With OFR2, we obtain for Ti2WSi2 [No. 127] a V/N of 15 Å³ per atom. With MACE-MPA-0 (machine-learned potential), we obtain for NpNi2Ge2 [No. 139] (remark: not the ground state) a V/N of 16 Å³ per atom. With DFT-r2SCAN, we obtain for C16N8H48Br3Cl [No. 1] a V/N of 9 Å³ per atom. Calculations on Ra2SrPtO6 [No. 225] with DFT-r2SCAN yield a V/N of 16 Å³ per atom. Calculations on ordered IrRhZnAl0.5In0.5 [No. 111] with BEEF-vdW yield a V/N of 15 Å³ per atom. Calculations on CoAg3Zn4 [No. 123] with DFT-PBEsol yield a V/N of 14 Å³ per atom. Calculations on Pt2CuIn4 [No. 166] with PET-OMAD-S (machine-learned potential) yield a V/N of 20 Å³ per atom. Calculations on Hf2ZrN4 [No. 63] with PET-OMAD-S (machine-learned potential) yield a V/N of 12 Å³ per atom. Calculations on Ti6Al2C [Fm-3m] with DFT-r2SCAN yield a V/N of 16 Å³ per atom. Calculations on VIr2Se6 [C2/m] with DFT-PBEsol yield a V/N of 19 Å³ per atom. Calculations on Sc2CoRuC4 [P-4m2] with DFT-HSE06 yield a V/N of 11 Å³ per atom. With DFT-PBEsol, we obtain for Y2PdGe [No. 38] a V/N of 22 Å³ per atom.